Crystal & Space group & Functional & Result \\
\hline
orthorhombic LaAg₂Al₅ & No. 71 & r²SCAN & per-atom electron population of the occupied La(5d) states 2.2; centroid of the occupied La 5d PDOS (E_F = 0) -2.42 eV; per-atom electron population of the occupied La(4f) states 0.2; centroid of the occupied La 4f PDOS (E_F = 0) -1.45 eV; per-atom electron population of the occupied Ag(4d) states 9.7; centroid of the occupied Ag 4d PDOS (E_F = 0) -6.37 eV \\
Sr3Al2HfO9 & P-3m1 & r²SCAN & plasma frequency 1.88 eV; square root of the mean-square Fermi velocity 2.28 ×10⁵ m/s; product of resistivity and mean free path 34.6 ×10⁻¹⁶ Ω m²; lowest free-carrier plasma energy 1.61 eV; maximum plasma frequency 2.01 eV; ρ_0λ along the best axis 30.9 ×10⁻¹⁶ Ω m² \\
cubic CaLaZn₄ & No. 216 & r²SCAN & mean Bader charge on calcium atoms 1.28 e; mean Bader charge on lanthanum atoms 1.14 e; mean Bader charge on zinc atoms -0.60 e \\
Ca6Cu16N & Im-3m & r²SCAN & shear modulus μ 38.7 GPa; Young's modulus (Y) 101 GPa; Poisson's ratio ν 0.31; mass density 5.91 g/cm3; hydrostatic bulk modulus 88.2 GPa; universal anisotropy 0.17 \\